DFT results

SevenNet-l3i5 (machine-learned potential) run on orthorhombic Ag4Li (space group Immm) (remark: without LO-TO splitting) finished: ω_max(Γ) = 302 cm^-1